Computed values

Al5O6(BO3) (Cmc21) | evGW0 | calculated band gap: 8.67 eV
titanium gallium nitride (Ti3GaN) (Cmcm, No. 63) | r2SCAN meta-GGA | shear modulus: 114 GPa | Young's modulus: 278 GPa
Li4B2O5 (Pca21, No. 29) | HSE06 hybrid DFT | calculated band gap: 6.19 eV
Ba3NiTa2O9 (barium nickel tantalate) (P-3m1, No. 164) | HSE06 hybrid DFT | calculated band gap: 5.00 eV
tantalum cobalt boride (TaCo2B2) (C2/m, No. 12), (31-2)-oriented surface | r2SCAN meta-GGA | surface energy: 2.70 J/m2
defect chalcopyrite magnesium gallium selenide | r2SCAN+rVV10 | bulk modulus: 40 GPa
Li(NH3)BH4 (Pnma) | r2SCAN+rVV10 | volume: 8.7 Å³/atom
intermetallic ScAu3 (Pm-3m, No. 221) | r2SCAN meta-GGA | density: 14.40 g/cm³ | states at Fermi level: 0.597 per eV per atom
LiC5H3O4N2·H2O (P1, No. 1) | r2SCAN meta-GGA | formation energy: -0.84 eV/atom
CuMnVO4 (Cmcm) | r2SCAN+U+rVV10 | shear modulus: 44 GPa | Young's modulus: 118 GPa
Ruddlesden-Popper barium orthoplumbate (I4/mmm, No. 139) | AFQMC on cohesion (against r2SCAN+rVV10) | correction by AFQMC to the cohesive energy: -0.13 eV per atom
rubidium lithium mercury sulfide (RbLiHgS2) (I-4m2, No. 119) | r2SCAN meta-GGA | density: 4.85 g/cm³ | energy above competing phases: 5 meV/atom | cohesive energy: 2.76 eV/atom
Tc3Co (P63/mmc), (0001) surface | r2SCAN meta-GGA | surface energy: 2.62 J/m2
Hg2CdTeS2 (Cmc21), (100) surface | r2SCAN+rVV10 | ionization energy: 5.28 eV
zirconium carbosulfide MAX phase (P63/mmc, No. 194) | r2SCAN meta-GGA | density: 6.06 g/cm³ | energy above competing phases: -55 meV/atom | cohesive energy: 7.03 eV/atom | states at Fermi level: 0.17 per eV per atom; vs lab value: density 6.2 g/cm³
Ba2NiZn (Amm2) | r2SCAN meta-GGA | shear modulus: 8 GPa | Young's modulus: 18 GPa
sodium manganese oxide (Na2MnO3) (C2/m, No. 12) | r2SCAN meta-GGA | net magnetic moment: 0.00 μB/atom
CuCrS2 (copper chromium disulfide) (R3m, No. 160), (10-14)-oriented surface | r2SCAN meta-GGA (remark: may be polar) | surface energy: 0.69 J/m2
lithium silver oxide (LiAgO) (I4/mmm, No. 139) | AFQMC on the volume (with the RPA's size correction) | bulk modulus by AFQMC: 69.4 GPa | volume by AFQMC: 13.38 Å³ per atom | correction by AFQMC to the volume: 1.5 %
BaICl (barium chloroiodide) (Pnma, No. 62), (001)-oriented surface | r2SCAN+rVV10 | ionization energy: 6.80 eV
scandium titanium oxide (Sc2Ti2O7) (C2/m, No. 12), (111)-oriented surface | r2SCAN meta-GGA | ionization energy: 6.93 eV
cobalt aluminum oxide (Co2AlO4) (Imma, No. 74) | r2SCAN meta-GGA | calculated least direct gap: 1.18 eV
FeB2 (iron diboride) (Pnma, No. 62) | HSE06 hybrid DFT | calculated band gap: 1.17 eV
lanthanum cobalt arsenide (LaCoAs2) (P4/nmm, No. 129) | r2SCAN meta-GGA | volume: 20.3 Å³/atom
orthorhombic dimanganese boride, (131)-oriented surface | r2SCAN meta-GGA | surface energy: 2.73 J/m2
intermetallic Mg4In2Ga5 (P2/m, No. 10) | derived from VASP (r2SCAN) and from the RPA on formation and cohesion (on r2SCAN's orbitals) | excess of the RPA's formation energy over the functional's: 0.018 eV per atom
strontium gallium oxide (Sr5Ga6O14) (P21/c, No. 14) | HSE06 hybrid DFT | calculated least direct gap: 4.76 eV
strontium titanium ruthenium oxide (Sr2TiRuO6) (P4/mmm, No. 123) | r2SCAN meta-GGA | volume: 12.0 Å³/atom
Na2Mn2S3 (C2/c) | r2SCAN meta-GGA | volume: 21.1 Å³/atom
rubidium nickel hydride (RbNiH3) (P63/mmc, No. 194) | r2SCAN meta-GGA | calculated band gap: 1.21 eV
KAsF6 (potassium hexafluoroarsenate) (R-3, No. 148) | r2SCAN meta-GGA | density: 3.43 g/cm³ | energy above competing phases: -243 meV/atom | cohesive energy: 3.77 eV/atom
silver nickel chloride (Ag2NiCl4) (Imma, No. 74) | HSE06 hybrid DFT | calculated band gap: 2.96 eV